Tl2VF6 in Fm-3m, cubic; PBEsol; DOS spin polarization near E_F: 100 %; largest local spin magnetic moment μ_spin: 0.832 Bohr magnetons
Ba2Rh2Zn in Immm, orthorhombic; PET-OMat-S (machine-learned potential); lowest q = 0 optical phonon frequency ν_opt (minus sign if imaginary): 58.93 cm-1
2H-YCuO2 in P63/mmc; PET-OMAD-S (machine-learned potential); volume per atom: 15 Å³ per atom
ordered In0.6Ga0.4As0.2Sb0.8 in Imm2, orthorhombic; PBEsol; G_Hill: 24.57 GPa; VRH Young's modulus: 63.00 GPa; ν (Hill average): 0.282; Vickers hardness (empirical model): 3.710 GPa; longitudinal wave speed c_L in a polycrystal: 3.791 km/s; v_t (polycrystal): 2.089 km/s
HfGeSe4 in I4_1/a, tetragonal; HSE06; volume per atom: 23 Å³ per atom
SrSiTeO6 in P-6c2, hexagonal; r²SCAN; volume per atom: 13 Å³ per atom
Ti3NbN4 in Pm-3m, cubic; HSE06; DOS near E_F (about ±0.2 eV): 0.314 states/eV per atom
Cu2ZnI4 in P-42m, tetragonal; LDA; directionally averaged hole effective mass (harmonic mean): 0.487 m_0; G_Hill: 15.64 GPa; VRH Young's modulus: 40.58 GPa; single-crystal elastic constant C11: 46.51 GPa; single-crystal elastic constant C12: 26.20 GPa; single-crystal elastic constant C13: 27.51 GPa
V3Co4Zn in R-3m, rhombohedral; BEEF-vdW; calculated VBM–CBM gap: 0.0 eV
Na2TaBiO6 in R3, rhombohedral; PET-OMat-S (machine-learned potential); volume per atom: 13 Å³ per atom
K2ThCu2S4 in C2/m, monoclinic, at 3 GPa; HISS; volume per atom: 22 Å³ per atom
CaPbS2 in R-3m, rhombohedral; B1WC; calculated VBM–CBM gap: 2.4 eV